Computed values

Compound  System  Functional  Remark  Result
methylated amorphous SiO2 as a model for SiOCH, with 2.8 Si–CH3 nm⁻² and 1.4 OH nm⁻²  reaction O-[C3H9Si]* + Al(iBu)3 → O-Al(iBu)2* + [C3H9Si]iBu (Al(iBu)3 = triisobutylaluminium) at a full inhibitor layer of (dimethylamino)trimethylsilane (bound by SiMe3(NMe2) + H* → SiC3H9* + C2H7N; 0.7 per nm²), surface cell area 1.45 nm²  r²SCAN+rVV10  one patch of a glass that a learned potential made; the slab may have a lower form  Si–C distance of the forming or breaking bond in the activated complex 2.56 Å; Al–O distance of the forming or breaking bond in the activated complex 1.93 Å; Si–O distance of the forming or breaking bond in the activated complex 1.94 Å; Al–C distance of the forming or breaking bond in the activated complex 2.07 Å
clean TiN(100)  reaction Hf(MeCp)2Me2 → Hf(MeCp)2Me* + Me* (Hf(MeCp)2Me2 = dimethylbis(methylcyclopentadienyl)hafnium), surface cell area 1.78 nm²  rev-vdW-DF2//r²SCAN+rVV10  not checked against measurements  reaction energy before product desorption, relative to the separated reactants, with the surface annealed -0.59 eV
amorphous Ta2O5 with 4.7 OH per nm²  reaction O-[C5H13O2Si]* + MoCl5 → O-MoCl4* + [C5H13O2Si]Cl at a full inhibitor layer of trimethoxy(propyl)silane (bound by Si(nPr)(OMe)3 + H* → SiC5H13O2* + CH4O; 1.6 per nm²), less one molecule per cell,, 1.27 nm² cell  optB88-vdW//r²SCAN+rVV10  not checked against measurements; one patch of a glass that a learned potential made; other bonds change too; the slab has a lower form  ΔE_rxn (separated reactants → adsorbed products) -0.81 eV; E(separated products) − E(separated reactants) 0.26 eV
bare Cu(111)  reaction [C8H17S]* + Ru(tmm)(CO)3 → [C8H17S]Ru(tmm)(CO)2* + CO (Ru(tmm)(CO)3 = tricarbonyl(trimethylenemethane)ruthenium) at a full inhibitor layer of 1-octanethiol (bound by OctSH → C8H17S* + ½ H2; 6.1 per nm²), 1.48 nm² cell, gas at 10 Pa  transition-state theory on optB88-vdW//r²SCAN+rVV10  not checked against measurements; from a constrained structure, not a true saddle; with estimated vibrations  log10[k(250 °C)/s⁻¹] for the adsorbed precursor state reacting -78.0